Crystal, System, Method, Remark, O 1s XPS binding energy shift (initial-state approximation) referenced to the mean of all O sites in the defect-free film [eV], "O 1s binding energy shift without final-state effects, relative to the same atom in the absence of the defect [eV]"
am-InGaZnO4, "O atom (bonded to 1 In and 2 Ga; 3.62 Å from the defect) at interstitial H (charge -1; as a hydroxyl; nearest metals Zn at 2.3 Å, Zn at 2.5 Å, Ga at 2.6 Å, Zn at 2.6 Å and Ga at 2.7 Å)", r²SCAN, "not checked against measurements; a learned potential made the glass; metals trap two of the electrons, and in HSE06 such forms are almost never as stable as charge +1; without the cell's charged background, about 0.2 eV higher per unit of positive charge; with the core hole its sign may differ", 0.38, -0.05